Calculated properties

optB88-vdW//rev-vdW-DF2 run on the reaction HfCp(NH)* + H* → Hf(NH)* + CpH* on Hf/N-terminated HfN(100) (remark: the same calculation in rev-vdW-DF2 missed its lab check; the saddle is only one stage's, and another may be higher; DFT didn't follow the whole path) finished: ΔE‡ from the separately adsorbed reactants = 1.88 eV